{"compound": "hexagonal Be2YN2Cl", "space_group": "P-6m2", "system": "(0001) in-plane biaxial strain of +0.8%", "method": "PBE", "volume [Å³/atom]": 12.1}